TaSiC2 (space group R3m) (on the lattice of TiSiC2) was studied in PET-OMat-S (machine-learned potential), where its C44 equals 50.72 GPa, its ν_VRH equals 0.337, its longitudinal wave velocity of the polycrystalline aggregate equals 6.438 km/s, its v_t (polycrystal) equals 3.195 km/s and its Debye temperature derived from elastic moduli equals 467.2 K.
tetragonal YBaCuFeO5 (space group P4mm) (under biaxial strain of +2.4% in the (001) plane, other dimensions fixed) was studied in PBEsol, where its magnetization M equals 0.50 μB per atom.
Li2Pb (space group Fm-3m) was studied in PBEsol (remark: doubtful), where its near-Fermi-level density of states (DOS, window half-width ≈ 0.2 eV) equals 0.626 states/eV per atom.
rhombohedral NaLaO2 (sodium lanthanum oxide) (space group R-3m) was studied in LDA, where its hole effective mass (harmonic mean over directions) equals 1.184 m₀.